| Formula | Space group | Case | Method | Result |
|---|---|---|---|---|
| SnGe6Si3 | Cm | - | PBEsol | a-axis lattice constant 13.31 angstrom; b 4.011 angstrom; unit cell dimension c 9.849 angstrom |
| cubic AgCuNiSn | #216 | - | PBE | a-axis lattice constant 6.275 angstrom; ρ 9.376 g cm⁻³; nearest-neighbor distance averaged over all atoms 2.717 angstrom; closest atom–atom distance 2.717 angstrom |
| InGaN2 | P3m1 | Si substituting for Ga (site 3 of 3), 1 in 9 | PBE | a-axis lattice constant 3.386 angstrom; unit cell dimension c 16.71 angstrom; mean dopant-site bond length (CN = 4) 1.826 angstrom; relative change in volume per atom -0.536 % |
| PdAuSn2 | - | (10-10) film, about 15 Å thick | PBE | a-axis lattice constant 4.227 angstrom; b 5.705 angstrom; nearest-neighbor distance averaged over all atoms 2.756 angstrom; vertical height h between the lowest and highest atoms 13.12 angstrom |